When Al$_2$As$_3$Ga$_3$P$_2$ (Cm) is calculated with DFT (LDA) (remark: doubtful), the average electron effective mass is 0.34 m0.

When a sheet of Mo$_4$S$_3$Se$_5$ (Cm) (1 layer) is calculated with HSE06@PBE (remark: doubtful), the VBM depth below vacuum is 5.48 eV.

When PTa (P$\bar{6}$m2) is calculated with DFT-PBEsol, the average volume per atom is 15.5 Å^3/atom.

When the As$_2$GaIn (11$\bar{2}$0) surface (P3m1) (8.3 Å film) is calculated with DFT-PBEsol, the γ$_{surf}$ is 0.48 J/m^2.

When the FeNi (10$\bar{1}$0) surface (R$\bar{3}$m) (5.7 Å film) is calculated with DFT-PBEsol, the ⟨d$_{NN}$⟩ is 2.415 Å, the slab thickness d between the centres of the outermost atoms is 4.834 Å and the shortest interatomic distance d$_{min}$ is 2.395 Å.

When the Al$_5$N$_6$Sc (010) surface (C2/m) (8.8 Å film) is calculated with DFT-r2SCAN, the ⟨d$_{NN}$⟩ is 1.946 Å, the slab thickness d between the centres of the outermost atoms is 7.354 Å and the shortest interatomic distance d$_{min}$ is 1.929 Å.

When AlAs$_5$Ga$_2$In$_2$ (Cm) is calculated with PET-OMat-S (machine-learned potential), the G$_H$ is 31.95 GPa, the E$_{VRH}$ is 80.39 GPa, the isotropic Poisson ratio (VRH) is 0.258, the empirical-model Hv is 4.825 GPa, the longitudinal wave velocity of the polycrystalline aggregate is 4.457 km/s and the transverse acoustic velocity v$_T$ in polycrystalline form is 2.545 km/s.

We ran DFT-PBEsol on the (110) surface of CsYHgSe3 (Cmcm) (12.2 Å film) and found that its VBM depth below vacuum is 5.25 eV.

When the (100) surface of YScPb (I4/mmm) (4.5 Å film) is calculated with rev-vdW-DF2 (remark: doubtful: it includes the strain energy of another functional's geometry), the γ$_{surf}$ is 1.21 J/m^2.

When AlGeO$_8$SiTa (I$\bar{4}$m2) is calculated with DFT (LDA) (remark: doubtful: the cell and its end members may not have kept one structure), the AlSi$_2$TaO$_8$–AlGe$_2$TaO$_8$ mixing energy (I$\bar{4}$m2 endmembers as reference) is -16.26 meV per atom.

When a Zn-for-Al substitution (Zn$_\text{Al}$) in Al$_4$CuRh (I422) (1 in 16) is calculated with SevenNet-l3i5 (machine-learned potential), the energy of substitution is 0.35 eV.

When CdGeO$_7$SiSn (P1) is calculated with PBE+D3(BJ) (remark: doubtful: it includes the strain energy of another functional's geometry), the CdSnGe$_2$O$_7$–CdSnSi$_2$O$_7$ mixing energy (C2 endmembers as reference) is 2.341 meV per atom.

When Ti2CuAl3 (Cm) is calculated with SevenNet-0 (machine-learned potential), the average volume per atom is 15.3 Å^3/atom.

We ran DFT-PBE on Ga substituting for Si in alpha-MoSi2 (I4/mmm) (1 in 18) (remark: doubtful) and found that its electronic density of states near the Fermi level (within about 0.4 eV) is 0.172 states/eV per atom.

When an Al-for-Si substitution (Al$_\text{Si}$) in Cs$_2$Se$_3$Si (C2/m) (16.7% Al) is calculated with PBE+D3(BJ), the computed largest gap near E$_F$ is 2.156 eV and the computed energy separation between the highest filled and lowest empty states is 0.000 eV.

When Al$_3$As$_2$In$_3$N$_4$ (P3m1) is calculated with revTPSS, the electronic density of states near the Fermi level (within about 0.4 eV) is 0.065 states/eV per atom.

When Pb$_6$S$_5$Se (C2/m) is calculated with optB88-vdW (remark: doubtful), the harmonic average of the effective mass of holes over crystal directions is 0.136 m0.

We ran DFT-PBE on monoclinic LiO$_2$Y and found that its computed minimum vertical band gap is 4.350 eV.

When the (10-10) surface of Mg3Li2Au (P-3m1) (4.0 Å film) is calculated with DFT-PBEsol, the work function φ is 2.80 eV.

We ran PBE+D3(BJ) on HgI$_4$Zn (P$\bar{4}$m2) and found that its a is 4.255 Å, its c is 12.52 Å, its theoretical density is 5.667 g cm⁻³, its ⟨d$_{NN}$⟩ is 2.737 Å and its average distance from Zn to its 4 nearest neighbors is 2.648 Å.

We ran DFT (LDA) on a (10-10) film of AgAuSn$_2$ (about 7 Å thick, with Pb for the outermost Sn) and found that its ⟨d$_{NN}$⟩ is 2.755 Å, its thickness between the outermost atoms is 6.125 Å and its nearest-neighbour separation between a substitutional atom and the host film is 2.825 Å.

When a (11-20) film of AlCaSi (about 10 Å thick (on the ordered crystal's own axes)) is calculated with DFT-PBE, the work function φ is 4.09 eV.

When Cd$_2$Mg$_2$SeTe$_3$ (C2) is calculated with PBE+D3 (remark: doubtful: it includes the strain energy of another functional's geometry), the ΔE$_f$ is -0.73 eV per atom.

We ran DFT-r2SCAN on a neutral N interstitial in Mo3Ag (P2/m) (24-atom cell, Mo-rich) and found that its E$_{form}$ is -0.71 eV.